Simulation summary

1. Ac$_{4}$O$_{5}$Te (P$\bar{3}$m1, no. 164), (01$\bar{1}$2) surface plane: r2SCAN IP 3.36 eV
2. AlCdBS$_{4}$ (I$\bar{4}$, no. 82), (1 0 0) surface plane: r2SCAN+rVV10 IP 6.70 eV
3. CuCaP (P6$_{3}$/mmc, no. 194), (10$\bar{1}$2) surface plane: r2SCAN IP 3.23 eV
4. orthorhombic langbeinite-type K$_{2}$Ca$_{2}$S$_{3}$O$_{12}$, (0 0 1) surface plane: r2SCAN IP 6.87 eV
5. UCs$_{2}$O$_{4}$ (Cmmm, no. 65), (0 1 0) surface plane: r2SCAN+rVV10 IP 3.43 eV
6. SnZrNa$_{2}$S$_{4}$ (P2/c, no. 13), (0 1 0) surface plane: r2SCAN+rVV10 IP 4.67 eV
7. BaAg2SiO4 (I222), (010) surface: r2SCAN IP 5.18 eV
8. RhOsSbTeS2 (P21), (001) surface: r2SCAN+rVV10 IP 4.96 eV
9. ilmenite CdSnO3 (R-3), (0001) surface: r2SCAN IP 6.42 eV
10. Al8Si3C9 (R-3), (0001) surface: r2SCAN IP 4.16 eV
11. wurtz-stannite CdAg$_{2}$GeS$_{4}$, (0 1 0) surface plane: r2SCAN IP 5.70 eV
12. In$_{2}$SiTe (I$\bar{4}$2d, no. 122), (1 1 0) surface plane: r2SCAN+rVV10 IP 4.97 eV